Simulation summary

oxygen vacancy near the interface between a HfO2/SiO2 stack and Si0.75Ge0.25(001) strained to the silicon lattice, a-SiO2 region, 1.3 Å from interface 1 (top face of Si0.75Ge0.25(001) facing SiO2), 2-fold coordinated to Si by HISS (remark: one site in one model; a metastable level in HSE06; not converged with the cell's size; the same calculation in HSE06 missed its lab check) → transition level above valence band of Si0.75Ge0.25 (+2/+1) 0.23 eV
indium phosphide (InP), substitutional technetium on the indium site (Tc(In)), charge 0, atom: In with 4 P at 2.56 to 2.60 Å, 4.1 Å from the defect by PBEsol ΔSCF on r²SCAN geometries (remark: such values missed their lab check, which had only other elements; one k-point can split like atoms by about 0.3 eV) → core-level In 3d binding-energy shift (relative to the perfect crystal) -0.13 eV
diamond(111), with one H on each top C atom, after replacing 1.1 H per nm² by Cl, reaction H(surface) + HCl(g) → Cl(surface) + H2(g), A = 0.88 nm² per surface cell by HSE06//r²SCAN+rVV10 (remark: r2SCAN+rVV10 missed its lab check on metals) → mean reaction energy (from zero up to this coverage) 0.90 eV
amorphous In-Ga-Zn oxide (In:Ga:Zn = 1:1:4), O atom (of a hydroxyl; neighbours Zn at 1.97 Å (which has 4 O), Zn at 2.08 Å (5 O), Zn at 2.21 Å (5 O); H at 0.976 Å; 0.98 Å from the defect) at interstitial H (charge +1; as a hydroxyl; nearest metals Zn at 2.4 Å, Zn at 2.5 Å, Zn at 2.5 Å, Zn at 2.7 Å and In at 3.2 Å) by DFT-r2SCAN (remark: not checked against measurements; a learned potential made the glass; without the cell's charged background, about 0.2 eV higher per unit of positive charge; with the core hole its sign may differ) → initial-state O 1s binding-energy shift (relative to its element's mean in the defect-free film) 1.09 eV, initial-state O 1s binding-energy shift (relative to the same atom without the defect) 1.15 eV
Si(100)-(2×1), with one OH and one H on each dimer, and every OH on the same side of the row, intact adsorbed SiMe3(OMe), coverage 0.85 per nm² by r²SCAN on r²SCAN+rVV10 geometries (remark: the surface is metastable, as it has a lower form) → shift of the vacuum level by the adsorbate (relative to the adsorbate-free surface) -0.69 eV
NaCl-type MgO supercell (16 f.u.) with 2 Al substituting for Mg and 1 Mg vacancy, most stable configuration found, fully relaxed, I4/mmm symmetry, pseudocubic a ≤ b ≤ c by PBEsol on r²SCAN+rVV10 geometries (remark: not checked against measurements) → mean Born effective charge of O along a -1.96 e, mean Born effective charge of O along b -1.94 e, mean Born effective charge of O along c -1.94 e
monoclinic hafnium oxide [P21/c, no. 14], tin–copper complex (Sn(Hf)–Cu(i)), lowest formation energy configuration for each q by DFT-HSE06 (remark: not checked against measurements) → relaxation volume (charge -1, Fermi level at the valence band top) 18.6 Å³, relaxation volume (charge -1, Fermi level at the conduction band bottom) 18.5 Å³, slope of the formation energy with tensile biaxial strain in the (001) plane (charge -1, Fermi level at the valence band top) -350 meV/%, slope of the formation energy with tensile strain under uniaxial stress along [100] (charge -1, Fermi level at the valence band top) -144 meV/%
HfO2:(Y,W) in the polar Pca2₁ phase, on 12.5% and 6.25% of cation sites respectively, zero external stress, random alloy modelled by one Hf26Y4W2O64 SQS by DFT-r2SCAN → mean static permittivity (at fixed strain) 23.5, static permittivity along the long axis a (at fixed strain) 19.6, static permittivity along b (at fixed strain) 26.5, static permittivity along the polar axis c (at fixed strain) 24.3
wurtzite CdSe (P6₃mc) containing 1.1×10²¹ cm⁻³ of Cl on the Se site (6.25% substitution), r2SCAN+rVV10 cell dimensions of the dopant-free crystal, periodic dopants in the neutral charge state, local point group 3m by DFT-r2SCAN (remark: not checked against measurements) → mean nearest-neighbor distance of Cl 2.763 Å, shortest nearest-neighbor distance of Cl 2.761 Å, longest nearest-neighbor distance of Cl 2.770 Å, displacement of Cl from the lattice site 0.03 Å, mean nearest-neighbor distance of the replaced atom in the undoped host 2.642 Å
Pd2Al3 [P-3m1, no. 164], free-standing [2-1-10] nanowire (d = 0.58 nm), 7 atoms per unit cell, composition Al4Pd3, T = 300 K, transport along the wire axis by DFT-r2SCAN (remark: not checked against measurements) → ballistic conductance (Fermi level shifted by -0.2 eV) 2.71 G₀, ballistic conductance (Fermi level shifted by -0.1 eV) 4.63 G₀, ballistic conductance (Fermi level shifted by +0.1 eV) 2.92 G₀, ballistic conductance (Fermi level shifted by +0.2 eV) 3.57 G₀
gaseous Si(CH2CH3)3(CH3) by ωB97X-D3(BJ) → dipole moment 0.06 D
subsurface interstitial O under the W(110) surface, the most weakly bound atom of an adsorbed layer of 5.3 O atoms/nm² (3 per cell), with the others left on the surface, most stable site up to 2.15 Å deep by rev-vdW-DF2 (remark: metastable, as a structure with another adatom moved lies lower) → vibrational frequency of O in the fixed host (lowest of three modes) 323 cm⁻¹, vibrational frequency of O in the fixed host (middle of three modes) 453 cm⁻¹, vibrational frequency of O in the fixed host (highest of three modes) 668 cm⁻¹
CH3CHOH on F/Ru(0001) at an F precoverage of 11.8 atoms/nm², lateral cell area: 1.02 nm² by optB88-vdW//rev-vdW-DF2 (remark: the same calculation in rev-vdW-DF2 missed its lab check on clean surfaces; includes a transfer of charge that depends on the cell, and is probably overstated; it binds differently on the clean surface) → change in adsorption energy from the clean surface (positive if weaker) -0.84 eV
rhodium aluminide (RhAl) [Pm-3m, no. 221], indium diffusing by the vacancy mechanism, substitutional on the Al site, paired with V_Al by DFT-r2SCAN → Bader charge of In (in the lowest state) 0.66 e, magnetic moment of In (in the lowest state) 0 μB, relaxation volume (in the lowest state) 1.3 Å³, shortest In-Rh distance (in the lowest state) 2.62 Å, shortest In-Al distance (in the lowest state) 3.00 Å
aqueous equilibrium [Cd(C6H5O7)(H2O)5]⁻ ⇌ [Cd(C6H5O7)(OH)(H2O)]²⁻ + 3 H2O + H⁺, ligand, in any protonation state: citrate by ωB97M-V/C-PCM//B3LYP-D4 with no outer waters and a literature proton hydration energy (remark: the same calculation in ωB97M-V/SMD missed its lab check) → pKa at 25 °C 10.5
the aqueous conversion of [Ba(C2H4O7P2)(H2O)4]²⁻ (capped trigonal prismatic, singlet, ligand bound by 3 phosphoryl O, protonated at alcohol O) to [Ba(C2H4O7P2)(H2O)6]²⁻ (dodecahedral, singlet, ligand bound by 2 phosphoryl O, protonated at alcohol O), balanced by liquid water; ligand, in any protonation state: 1-hydroxyethane-1,1-diphosphonate by ωB97M-V/SMD//B3LYP-D4 with 12 explicit outer waters and a learned potential's vibrations (remark: not checked against measurements; unsure by about 10 kJ/mol) → standard Gibbs energy change at 25 °C 13.0 kJ/mol
magnesium oxide (MgO), gallium–hydrogen complex (Ga(Mg)–H(i)), charge +1, spin 1/2, about C4v symmetry, nucleus: Ga with 1 H at 1.70 Å and 5 O at 1.85 to 2.12 Å, part of the defect, 1.7 Å from the atom with the most spin by PBEsol on HSE06 geometries (remark: this charge is never the stable one) → quadrupole coupling eQVzz/h of ⁶⁹Ga -42.8 MHz, net spin on the atom (in its Voronoi cell) 0.193 electrons
4H-SiC(0001):H (1 H per top Si), band of the symmetric C-H stretch of CH3 bonded to N (6 modes per cell) at the reacting site after the step Si-H* + Hf(NMe2)4 → Si-Hf(NMe2)3* + HNMe2, A_cell = 1.0 nm² by rev-vdW-DF2 (remark: the product may have lower forms) → harmonic wavenumber (intensity-weighted mean) 2863 cm-1
initially bare TiN(100), then modified (added Cl: 8.4 per nm²), recoil ejection of TiCl from the surface, kick along the outward normal to the group TiCl as a whole, which has 5 Ti-N bonds to the surface and whose Ti lies 2.21 Å below the highest atom, 0.71 nm² cell at 0 K, one trajectory after a recoil of 10.87 eV by r²SCAN molecular dynamics → rise of the TiCl (at 224.99 fs) 6.53 Å
Zn/La co-doped BaTiO3 perovskite (1 Zn replacing Ti and 2 La replacing Ba per 8 f.u.), zero-stress geometry with Cm symmetry, lowest-energy atomic arrangement found, axes chosen so that a_pc ≤ b_pc ≤ c_pc by DFT-PBEsol (remark: not checked against measurements; the cell is polar, so this may be a frozen ferroelectric's response; includes local shifts around the defects) → ionic polarization from formal charges 21.2 μC/cm²
amorphous InGaZnO4 with 6.9 OH per nm², reaction O-H* + SnCl4 → O-SnCl3* + HCl (first ligand exchange), 1.16 nm² cell by HSE06-D3(BJ)//r²SCAN+rVV10 (remark: r2SCAN+rVV10 missed its lab check on barriers; a higher saddle may lie on the way; no saddle was found; one patch of a glass that a learned potential made; other bonds change too) → activation barrier (from the adsorbed state) 1.33 eV
gaseous ZrPh(OMe)2, name: dimethoxo(phenyl)zirconium by ωB97M-V//ωB97X-D3(BJ) (remark: not checked against measurements) → adiabatic ionization energy (the cation is rearranged) 5.60 eV
diffusion of B within the plane of the Σ3 (112)/[1-10] symmetric tilt GB of FCC Rh by RPBE (remark: the same calculation in r2SCAN missed its lab check) → migration barrier of the interstitial B (along [1-10]) 0.99 eV, migration barrier of the interstitial B (along [11-1]) 2.49 eV
the reaction Mo((CH3)3CN)2(N(CH3)2)2* → Mo((CH3)3CN)(N(CH3)2)2* + (CH3)3CN* on Mo(110) precovered with 14.3 Al per nm², 1.75 nm² cell by harmonic transition-state theory on rev-vdW-DF2 (remark: this method missed its lab check on clean surfaces' barriers; the saddle has no imaginary mode on a rigid slab; may be too fast, as any rise to the separated fragments isn't counted) → log10 of the forward rate constant in s⁻¹ (200 °C) 6.4, log10 of the forward rate constant in s⁻¹ (300 °C) 7.4, log10 of the forward rate constant in s⁻¹ (400 °C) 8.1, log10 of the reaction probability per collision from the gas (300 °C) 0.0
vitreous MgAl2O4, one triplet O2 molecule by rev-vdW-DF2 on r²SCAN+rVV10 geometries (remark: not checked against measurements; a learned potential made the glass; the search can miss sites where the gas takes an electron or reacts; in some cells the gas is partly an ion, which semilocal DFT favours) → solution energy at the lowest site (from the free gas, negative if bound, median over 5 cells) 0.72 eV
aluminum nitride (AlN), oxygen–yttrium complex (O(N)–Y(Al)), charge 0, spin 1/2, about C1 symmetry, nucleus: N with 4 Al at 1.86 to 1.91 Å, 1.91 Å from the atom with the most spin by DFT-HSE06 (remark: this charge is never the stable one) → net p spin on the atom (in its PAW sphere) 0.032 electrons
α-quartz SiO2(0001) with a silanol number of 9.7 OH/nm² (all geminal), etch step (*O)SiF3 + ClF3(g) → *OClF2 + SiF4(g) (ClF3 breaking the last Si-O back bond; once the site has reacted with 1 HF), 1.44 nm² slab model by r²SCAN+rVV10 → change in the cell's outward dipole (after the step, with any gaseous product gone, from the surface before the step) -0.15 e Å
amorphous InGaZnO_x (In/Ga/Zn molar ratio 10/1/1), In atom (with a share of the trapped electrons; neighbours O at 2.14, 2.24, 2.24, 2.32 and 2.35 Å; nearest metal In at 2.93 Å; 2.67 Å from the defect) at interstitial H (charge -1; as a hydroxyl; nearest metals In at 2.5 Å, In at 2.7 Å, In at 2.8 Å, Ga at 2.8 Å and Ga at 2.9 Å) by DFT-r2SCAN (remark: such values missed their lab check, which had only other elements; a learned potential made the glass; it may ionize in a larger cell; metals trap two of the electrons, and in HSE06 such forms are almost never as stable as charge +1) → quadrupole coupling C_Q of ¹¹⁵In -179 MHz, field-gradient asymmetry η 0.56
hydroxylated wurtzite ZnO(10-10), with 3.0 terminal OH, 3.0 bridging OH and 3.0 H2O per nm², etch step *Zn + *OH + HF(g) + HF(g) → *Zn-F + HF(g) + H2O(g) (HF turning OH into H2O, with a second HF as the proton's relay), 1.34 nm² cell by r²SCAN+rVV10 (remark: the saddle covers only a later part of the step) → change in the cell's outward dipole (at the transition state, from the surface before the step) -0.28 e Å
polar orthorhombic (Pca21) ZrO2 with Y on 12.5% of the cation sites and compensating vacancies on 3.12% of the O sites, clamped to the polar phase's (001) plane at +2% biaxial strain, in its own lowest orientation, one quasi-random Zr28Y4O62 cell by DFT-r2SCAN (remark: not checked against measurements; a more distorted form of the stress-free polar phase is lower) → energy relative to the polar Pca21 film -16.1 meV per formula unit
Si–C cleavage reaction Si(OH)F2–CH3 + F⁻ + NH4⁺ in water (cluster model of low-k OSG), 3 additional explicit water molecules, 1 M preassociated etchant, alternative associative pathway, not the lowest path found by ωB97M-V/SMD//B3LYP-D4 (remark: this method missed its lab check) → Gibbs energy barrier at 25 °C (largest rise from the reactants or any minimum reached first) 152.0 kJ/mol
α-Al2O3 [R-3c], La on Al's site next to Si on Al's site, charge 0, spin 1/2, about C1 symmetry, nucleus: O with 1 Si at 1.71 Å, 2 Al at 1.83 to 1.93 Å and 1 La at 2.55 Å, 1.71 Å from the atom with the most spin by DFT-HSE06 (remark: this charge is never the stable one) → principal ¹⁷O hyperfine value (smallest in size) -108 MHz, principal ¹⁷O hyperfine value (middle in size) -109 MHz, principal ¹⁷O hyperfine value (largest in size) -146 MHz, core-polarization part of the isotropic ¹⁷O hyperfine coupling 7.89 MHz